Simulation summary

DFT (r2SCAN) gives a Se interstitial (Se_i) in AlTi4C3 (No. 194) (remark: with the framework broken) a binding energy Eb of one inserted Se atom of -0.64 eV.
hybrid DFT (HSE06) predicts that Al5Sb3Te3 (No. 25) has a calculated bandgap of 1.5 eV.